Computed values

ZnMgSe2 (Cm), Cm-type ordering
functional: HSE06
energy relative to the ordered Pmc21 structure: 1.837 meV atom⁻¹

SnPbGe2 (Cc)
functional: AM05
remark: doubtful: it includes the strain energy of another functional's geometry
energy relative to the ordered Pmc21 structure: 1.997 meV atom⁻¹

TiNbCo2Cu (Cmmm)
functional: optPBE-vdW
remark: doubtful: it includes the strain energy of another functional's geometry
energy relative to the ordered Pmc21 structure: 4.001 meV atom⁻¹

MgCdS2 (Pmn21)
functional: LDA
remark: doubtful: it includes the strain energy of another functional's geometry
energy relative to the ordered Pmc21 structure: 0.073 meV atom⁻¹

In2AsSb (Cm)
functional: AM05
remark: doubtful: it includes the strain energy of another functional's geometry
energy relative to the ordered Pmc21 structure: 11.31 meV atom⁻¹